Simulation summary

r2SCAN+rVV10 predicts that a free-standing (011) film of 8 cation layers cut from antipolar orthorhombic (Pbca) HfO2 (indexed on a 10.0 × 5.2 × 5.0 Å cell, bare) (remark: not checked against measurements) has an average net cation charge from Bader analysis in cation layer 1 from the surface, mean of both surfaces of 2.57 e, an average net cation charge from Bader analysis in cation layer 2 from the surface, mean of both surfaces of 2.64 e, an average net cation charge from Bader analysis in cation layer 3 from the surface, mean of both surfaces of 2.66 e and an average net cation charge from Bader analysis in cation layer 4 from the surface, mean of both surfaces of 2.66 e.
r2SCAN+rVV10 predicts that a t-Hf₀.₅Zr₀.₅O₂ (101) slab in vacuum (P42/nmc, 5 cation layers) (indexed with a = 3.6 Å, b = 3.6 Å, c = 5.2 Å, alternating Hf/Zr planes, +1.5% in-plane biaxial strain, unpassivated) (remark: not checked against measurements; it may have no barrier to the lower form; only metastable) has an average Bader charge per cation in cation layer 1 from the P+ surface of 2.65 e, an average Bader charge per cation in cation layer 2 from the P+ surface of 2.68 e, an average Bader charge per cation in cation layer 3 from the P+ surface of 2.68 e, an average Bader charge per cation in cation layer 4 from the P+ surface of 2.68 e and an average Bader charge per cation in cation layer 5 from the P+ surface of 2.64 e.
r2SCAN+rVV10 gives a freestanding ZrO₂ membrane with (100) faces and 6 cation layers, derived from the antipolar orthorhombic Pbca polymorph (Miller indices refer to a 10.1 × 5.3 × 5.1 Å cell, 1 O per 27 Å² cell on each surface replaced by 2 Cl each) (remark: not checked against measurements) an average net cation charge from Bader analysis in cation layer 1 from the surface, mean of both surfaces of 2.58 e, an average net cation charge from Bader analysis in cation layer 2 from the surface, mean of both surfaces of 2.68 e and an average net cation charge from Bader analysis in cation layer 3 from the surface, mean of both surfaces of 2.68 e.